Calculations on the reaction O-H* + Mo(NMe2)4 → O-Mo(NMe2)3* + HNMe2 (Mo(NMe2)4 = tetrakis(dimethylamido)molybdenum) at a full inhibitor layer of acetic acid (bound by AcOH + OH* → C2H3O2* + H2O; 3.4 per nm²) on amorphous SiO2 with 4.1 OH per nm² (1.45 nm² cell, gas at 10 Pa) with transition-state theory on HSE06-D3(BJ)//r2SCAN+rVV10 (remark: not checked against measurements; from a constrained structure, not a true saddle; one patch of a glass that a learned potential made; the slab has a lower form; with estimated vibrations) yield a log₁₀ of the net reaction rate per surface site (s⁻¹) at 150 °C, side reactions ignored of -13.4, a log₁₀ of the net reaction rate per surface site (s⁻¹) at 250 °C, side reactions ignored of -11.8 and a log₁₀ of the net reaction rate per surface site (s⁻¹) at 350 °C, side reactions ignored of -10.6.